When the reaction RuO4 → RuO3* + O* at a full inhibitor layer of hexanethiol (bound by HexSH → C6H13S* + ½ H2; 5.6 per nm²) on pristine (100) surface of TiN (1.78 nm² surface unit cell) is calculated with optB88-vdW//r2SCAN+rVV10 (remark: not checked against measurements; other bonds change too; the inhibitors move aside, over an unknown barrier), the ΔE_rxn (separated reactants → adsorbed products) is -3.23 eV.

When the reaction MoO2Cl2 → MoO2Cl* + Cl* (with one of the surface's O pulled off it and onto the Mo in the product's settled form) on a-HfO2 with 6.7 F/nm² (supercell area 1.19 nm², p_gas = 10 Pa) is calculated with transition-state theory on optB88-vdW//r2SCAN+rVV10 (remark: r2SCAN+rVV10 missed its lab check on sticking probabilities; includes a rearrangement of the surface; one patch of a glass that a learned potential made; the slab has a lower form), the Arrhenius activation energy for reaction from the adsorbed state (250 °C) is 0.53 eV, the common logarithm of the forward reaction rate coefficient (per second, from the adsorbed state) at 250 °C is 7.8 and the log10 of the forward turnover frequency in s⁻¹ at 250 °C, neglecting the reverse reaction is 4.2.

When the reaction [C6H6N]* + AlCl3 → Cl* + [C6H6N]AlCl2* at a full inhibitor layer of aniline (bound by aniline → C6H6N* + ½ H2; 2.7 per nm²) on bare W(110) surface (1.48 nm² surface unit cell) is calculated with r2SCAN+rVV10, the Al–N distance between the reacting atoms in the transition state is 2.85 Å, the Al–Cl distance between the reacting atoms in the transition state is 3.39 Å, the Cl–W distance between the reacting atoms in the transition state is 3.27 Å and the N–W distance between the reacting atoms in the transition state is 3.29 Å.

When the reaction O-[C3H9Si]* + SiH2I2 → O-SiH2I* + [C3H9Si]I at a full inhibitor layer of (dimethylamino)trimethylsilane (bound by SiMe3(NMe2) + H* → SiC3H9* + C2H7N; 2.8 per nm²), less one molecule per cell, on amorphous SiO2 surface with an OH density of 4.1 nm⁻² (1.45 nm² surface unit cell) is calculated with ωB97M-V//r2SCAN+rVV10 (remark: not checked against measurements; one patch of a glass that a learned potential made; the slab has a lower form), the TS energy relative to separated reactants is 1.74 eV, the surface reaction barrier starting from the adsorbed state is 2.34 eV, the ΔE_rxn (separated reactants → adsorbed products) is -0.34 eV and the reaction energy to the fully separated products, referenced to the separated reactants is 0.02 eV.

We ran r2SCAN+rVV10 on the reaction [C4H9S]* + AlH3(NMe3) → H* + [C4H9S]AlH2(NMe3) (AlH3(NMe3) = trihydrido(trimethylamine)aluminium) at a full inhibitor layer of butanethiol (bound by BuSH → C4H9S* + ½ H2; 6.1 per nm²), less one molecule per cell, on bare Cu(111) (1.48 nm² cell) and found that its partial charge of the reacting Cu atom at the transition state from Bader analysis is 0.12 e, its partial charge of the reacting S atom at the transition state from Bader analysis is -0.52 e, its partial charge of the reacting Al atom at the transition state from Bader analysis is 2.32 e and its partial charge of the reacting H atom at the transition state from Bader analysis is -0.66 e.

We ran transition-state theory on r2SCAN+rVV10 on the reaction C5H14NSi* → CH2* + C4H12NSi* at a full inhibitor layer of (dimethylamino)trimethylsilane (bound by SiMe3(NMe2) → SiC5H14N* + ½ H2; 1.9 per nm²) on bare Ru(0001) surface (1.57 nm² surface unit cell) (remark: this method missed its lab check on layers' densities and losses; a lower path may exist; with estimated vibrations) and found that its Arrhenius activation energy of the forward reaction at 250 °C is 0.24 eV, its log10 of the forward pre-exponential factor (in s⁻¹) at 250 °C is 12.9, its log10(kf/s⁻¹) at 250 °C is 10.6 and its log10 of the forward turnover frequency in s⁻¹ at 250 °C, neglecting the reverse reaction is 10.6.